First-principles data

Q: What does HSE give for C on O's site next to C on O's site in monoclinic HfO2 (P21/c) (charge +1, spin 1/2, on the O site with 3 Hf at a mean 2.08 Å and the O site with 3 Hf at a mean 2.08 Å, about C1 symmetry, nucleus: Hf with 6 O at 2.05 to 2.21 Å and 1 C at 2.36 Å, 2.36 Å from the atom with the most spin) (remark: hardly checked against measurements for such a metal; the orbital term is left out, and may be large; the isotropic part lacks core polarization)?
A: The ¹⁷⁷Hf A-tensor eigenvalue of smallest magnitude is -6.10 MHz, the ¹⁷⁷Hf principal hyperfine coupling constant (middle by magnitude) is -12.0 MHz and the ¹⁷⁷Hf principal hyperfine coupling constant (largest in magnitude) is -12.6 MHz.